Simulation summary

GeSiTi₂(010) surface in P2₁/m, 5.4 Å thick layer | PBEsol | density of states within about 0.2 eV of the Fermi energy 0.536 states/eV per atom